SevenNet-l3i5+D3(BJ) (machine-learned potential) gives rhombohedral LaScIn2O6 in R-3, No. 148 (ε_[11-20] = +0.8%, uniaxial) an E_strain of 0.483 meV/atom and a uniaxial stress (tension positive) of 1.271 GPa. SevenNet-l3i5 (machine-learned potential) predicts that trigonal Ga3AlSbAs3 in P3m1, No. 156 has a GH of 25.83 GPa, a VRH Young's modulus of 66.83 GPa, an elastic modulus C11 of 90.86 GPa, an elastic modulus C12 of 38.54 GPa, an elastic modulus C13 of 32.46 GPa and an elastic modulus C33 of 96.85 GPa. r2SCAN+D3(BJ) gives Ti2PtS4Se2 in P3m1 (remark: without LO-TO splitting) a maximum zone-center phonon frequency (no LO-TO splitting) of 373 cm^-1. r2SCAN+D3(BJ) predicts that α-BaZrP2O8 in C2/m has a calculated VBM–CBM gap of 5.01 eV. r2SCAN+rVV10 predicts that tetragonal Pd2Cu2InSn in I4mm, No. 107 ((110) in-plane biaxial strain of +1.6%) has an electronic density of states near the Fermi level (within about 0.2 eV) of 0.364 states/eV per atom, an E_strain of 5.253 meV/atom and a mean in-plane stress (negative in compression) of 3.153 GPa. HSE06 predicts that tetragonal CuAgSb in P4/nmm, No. 129 (remark: without LO-TO splitting) has a maximum zone-center phonon frequency (no LO-TO splitting) of 170 cm^-1. PBEsol gives InAl3P2SbAs in Amm2 a bulk modulus of 67 GPa. rVV10 predicts that orthorhombic InGaTe3 in Cmc2_1, No. 36 (ε_[100] = +1.5%, uniaxial) has a minimum optical phonon frequency ω_min at the Γ point (imaginary modes negative) of 21.92 cm^-1.